Simulation summary

Q: What does HSE06 give for ordered Zn0.75Hg0.25Se0.5Te0.5 (#38)?
A: The heat of formation is -0.60 eV/atom.

Q: What does r2SCAN give for Lu substituting for Y in Y6IrO12 (R-3) (1 in 12)?
A: The net spin magnetic moment per cell is 5.997 μB and the largest atomic spin magnetic moment is 1.666 μB.

Q: What does optB88-vdW give for the point defect Mn(Fe) in AlFe2B2 (#65) (site fraction 1/10) (remark: doubtful: it includes the strain energy of another functional's geometry)?
A: The substitution energy E_sub is -0.14 eV.

Q: What does r2SCAN give for ZrNb2V3Ir2 (C2)?
A: The DOS within ~0.4 eV of E_F is 0.744 states/eV per atom and the formation energy referenced to the P-4m2 phases of ZrNb5Ir2 and ZrV5Ir2 is 17.26 meV per atom.

Task: estimate the r2SCAN result for the (11-20) surface of KGeVCl6 (#149) (13.0 Å thick).
Answer: surface energy γ 0.10 J m-2

Q: What does PBEsol give for the (001) surface of In4Ag (#87) (4.9 Å thick) (remark: doubtful)?
A: The WF is 4.20 eV.

Task: estimate the PBEsol result for Pb substituting for W in scheelite-type BaWO4 (I41/a) (12.5% Pb).
Answer: net spin magnetic moment per cell 2 μB and largest atomic spin magnetic moment 0.424 μB

Q: What does HSE06 give for the (100) surface of InY3S (#63) (7.8 Å thick)?
A: The WF is 2.96 eV.

Q: What does LDA give for ordered Cu2MgSi0.5Ge0.5Se4 (#38)?
A: The hole conductivity effective mass (directional harmonic mean) is 0.227 m_0.

Task: estimate the vdW-DF3-opt1 result for the point defect Si(C) in Mo5Ge3C (#193) (site fraction 1/4).
Answer: DOS within ~0.4 eV of E_F 0.800 states/eV per atom

Q: What does PBEsol give for Pd8Mg (#139)?
A: The heat of formation is -0.22 eV/atom.

Q: What does HSE12 give for Ti4C2PSe (P-6m2)?
A: The DOS within ~0.4 eV of E_F is 0.288 states/eV per atom.

Task: estimate the r2SCAN result for the (001) surface of BaAsF (#63) (10.7 Å thick) (remark: doubtful).
Answer: WF 2.79 eV

Q: What does HSE06 give for the (100) surface of CoIr3 (#44) (8.1 Å thick) (remark: doubtful)?
A: The WF is 4.77 eV.

Task: estimate the r2SCAN result for IrCoGe2 (#4).
Answer: theoretical density 11.92 g/cm3, ⟨d_NN⟩ 2.343 angstrom, mean interatomic distance between cobalt and its 13 nearest neighbouring atoms 2.737 angstrom and mean interatomic distance between iridium and its 13 nearest neighbouring atoms 2.760 angstrom

Q: What does HSE06 give for the (110) surface of VTiO4 (#20) (4.6 Å thick)?
A: The largest atomic spin magnetic moment is 0.803 μB.